Computed values

crystal	case	method	remark	atoms-in-molecules (AIM) charge on Au [e]	M_tot [Bohr magnetons]
Au atom dissolved interstitially in amorphous InGaZnO4	defect charge +2, energetically preferred site of each cell, arithmetic mean over cells	DFT (r2SCAN)	a learned potential made the glass; charge or spin leaves the guest in some cells	0.90	1